First-principles data

r²SCAN gives a TaPt₂(110) slab (Cmcm, No. 63) a work function of 4.11 eV.
r²SCAN predicts that LiBiS₂ (P3m1, No. 156) has an electronic dielectric constant of 7.47, a min ω_opt(Γ) of 82 1/cm, a highest zone-centre phonon wavenumber with the longitudinal-optical (LO) correction of 436 1/cm and a mean polar phonon frequency of 88 1/cm.
r2SCAN+rVV10 gives zinc silicon arsenide (ZnSiAs₂) (Pna2₁, No. 33) a net spin moment of 0.00 μB/atom.
LDA predicts that LiIn2S4 (Fd-3m) has a volume per atom of 20.7 Å^3/atom.
PBEsol, with the gap widened to HSE06's predicts that Be₂Si₂C₃ (I4̄m2, No. 119) (carriers: electrons) has a high-frequency dielectric constant with the band gap corrected to the HSE06 value of 6.7 and a static relative permittivity εr with the bandgap opened to match HSE06 of 12.4.
r²SCAN gives Y₂NbN₃ (P6₃/mmc, No. 194) a rigidity modulus of 148 GPa and a Young's modulus of 362 GPa.
GGA-PBEsol gives Cu3Si (Pm-3m) a net spin moment of 0.00 μB/atom.
r2SCAN+U gives Pb2MnTiO6 (I4mm) a computed min. direct gap of 1.07 eV.